Calculated properties

Task: estimate the MACE-MPA-0+D3(BJ) (machine-learned potential) result for pyrite-type zinc diselenide in Pa-3, #205.
Answer: V/N 20.9 Å³ per atom

Q: What does PBE give for the (010) surface of GaAlSb2 in Pmc21 (7.6 Å film)?
A: The surface energy is 0.46 J/m2.

Q: What does rev-vdW-DF2 give for As at the S position (AsS) (site 1 of 4) in TaMo3S8 in P-6m2, #187 (on 1 of 24 sublattice sites)?
A: The mean density of states in a window of roughly ±0.4 eV centred on EF is 0.202 states/eV per atom.

Q: What does PBEsol give for Zr2CuSe4 in Fd-3m, #227?
A: The lattice parameter along the a axis is 10.79 angstrom, the D_calc is 5.941 g/cc, the mean nearest-neighbour (NN) spacing is 2.446 angstrom and the average distance d_avg from Cu to the 4 nearest atoms is 2.349 angstrom.

Q: What does PET-OMat-S (machine-learned potential) give for the (11-20) surface of TaAs in P-6m2 (6.8 Å film)?
A: The surface energy is 1.78 J/m2.

Task: estimate the RPBE result for a (100)-oriented surface of AgO4I in I-42m, #121 (10.4 Å slab) (remark: doubtful: it includes the strain energy of another functional's geometry).
Answer: surface energy -0.14 J/m2

Task: estimate the PBE result for RuCoNiPdSi8 in R3m, #160.
Answer: V/N 14.4 Å³ per atom

Task: estimate the PBEsol result for Sc3Al2N5 in C2/m, #12.
Answer: lowest zone-centre optic mode frequency (negative when imaginary) 188.3 cm^-1

Task: estimate the r2SCAN result for a neutral Ba-on-In antisite in BaIn2SiGe in I4mm (25-atom cell).
Answer: mean density of states in a window of roughly ±0.4 eV centred on EF 0.374 states/eV per atom

Q: What does optB88-vdW give for a two-dimensional (2D) nanosheet of HfZrSn2S8 in Pm, #6 (1L nanosheet)?
A: The electron affinity is 5.60 eV.

Task: estimate the PBEsol+D3 result for a (100)-oriented surface of Al2Cu in C2/m, #12 (13.4 Å slab).
Answer: mean density of states in a window of roughly ±0.2 eV centred on EF 0.361 states/eV per atom

Q: What does PBE give for ScNbB2 in Pmn21, #31?
A: The lattice parameter along the a axis is 3.163 angstrom, the lattice parameter b is 6.477 angstrom, the unit-cell edge length c is 4.775 angstrom, the D_calc is 5.414 g/cc, the mean nearest-neighbour (NN) spacing is 2.146 angstrom and the minimum interatomic distance is 1.850 angstrom.